{"formula": "Si0.6Ho0.4O1.8 on top of 4H-SiC", "xc": "r²SCAN with hybrid band edges", "remark": "a learned potential made the glass; 4f levels left out", "valence band offset (barrier for holes) [eV]": 2.815}
{"formula": "crystalline Ta3ZrN4 on amorphous Al2O3", "xc": "r²SCAN with HSE06 band edges", "remark": "a learned potential made the glass; doubtful", "Schottky barrier height for holes [eV]": 4.056}